## Ti2NiAl3, (10-10)-oriented slab, film thickness ~9 Å, plane indexed on the ordered lattice, Cu replacing the outermost Al atoms
hybrid DFT (HSE06) results
calculated energy gap: 0.0 eV

## W3Cr (#225)
DFT (r2SCAN) results
density of states N(E) averaged over approximately EF ± 0.2 eV: 0.435 states/eV per atom
average Fermi velocity: 4.410 10⁵ m/s

## ordered Mg0.5Cd0.25Zn0.25S (#8), (010)-oriented surface, 8.0 Å slab
hybrid DFT (HSE06) results
E_vac − E_VBM: 7.0 eV

## Hg2SiS4 (#121), (100)-oriented surface, 8.7 Å slab
DFT (LDA) results
CBM depth below vacuum: 4.7 eV

## La2CoSi (R3m), (11-20) surface, 4.0 Å film
DFT (LDA) results
E_vac − EF: 3.3 eV

## NaLi2AgI4 (I-42m)
DFT-PBEsol results
lowest Γ-point phonon frequency excluding acoustic modes (imaginary reported as negative): 32.69 cm-1

## AuCuSeS3 (#11), (001)-oriented surface, 15.3 Å slab
PET-MAD-S 1.6 (machine-learned potential) results
γ_surf: 0.2 J/m^2

## Ti3PdAl2, (100)-oriented slab, thickness ≈ 10 Å, indexed as {110} in the underlying tetragonal cell
DFT-PBEsol results
E_vac − EF: 4.1 eV

## IrPt3 (#221), H_i^{0}, 32-atom cell, Ir-rich growth conditions
r²SCAN+SOC results
E_f: 0.7 eV

## Fe4Pt5Ni (#123), (110)-oriented surface, 7.6 Å slab
DFT-PBEsol results
calculated energy gap: 0.0 eV

## Hf2CN (#129), (110)-oriented surface, 11.4 Å slab
AM05 results
density of states N(E) averaged over approximately EF ± 0.2 eV: 0.189 states/eV per atom

## CsCl2 (#12), (010)-oriented surface, 9.4 Å slab
HLE16 results
CBM depth below vacuum: 5.7 eV

## BaLaZnNbO6 (#1), F_O (site 3 of 6), 1 out of 24
hybrid DFT (HSE06) results
total spin moment per cell: 1 μ_B
maximum spin magnetic moment on a single atom: 0.508 μ_B

## CaRh2GaSi (I4mm)
DFT (r2SCAN) results
density of states N(E) averaged over approximately EF ± 0.4 eV: 0.378 states/eV per atom

## Au3CuGa2 (Pmmn), (010) surface, 10.7 Å film
GAM results
remark: doubtful: it includes the strain energy of another functional's geometry
γ_surf: 0.6 J/m^2

## MnFe3Co (#8)
DFT-PBEsol results
lowest Γ-point phonon frequency excluding acoustic modes (imaginary reported as negative): 163.7 cm-1